Computed values

Compound  Method  Shortest C–Cu bond length between adsorbate and surface [angstrom]  Shortest C–Al bond length between adsorbate and surface [angstrom]  Longest carbon-carbon bond length in the adsorbate [angstrom]
CpH adsorbed on Al/Cu-terminated θ-CuAl2(101)  rev-vdW-DF2  2.27  2.04  1.55